DFT results

The v_Bi (q = 0) defect in Sc4BiSb2 (space group I-42d, #122) (28-atom simulation cell, with respect to the elemental phases) was studied in r2SCAN+SOC (remark: doubtful: it includes the strain energy of another functional's geometry), where its E_f equals 3.19 eV.